* AB-type thermal Ir ALD on Ir(111) (A = Ir(cod)(MeCp), B = N2O), doses: 10 Pa for 2 s then 100 Pa for 10 s, with 5 s purges, cod: 1,5-cyclooctadiene: a mean-field microkinetic model on optB88-vdW//rev-vdW-DF2 (worse than guessing on published processes) (remark: this model missed its lab check; the model has no sink for the precursor's carbon, so any that stays limits growth; etching; that may be false, as this functional puts deposition too far uphill; the outcome rests on a by-product's vapour pressure, which is very unsure; etching may be this functional's error) net Ir GPC at 400 °C -0.51 atoms/nm²